Calculated properties

Ta$_3$Au$_2$ (space group I4/mmm) / TM / average volume per atom 17 A^3/atom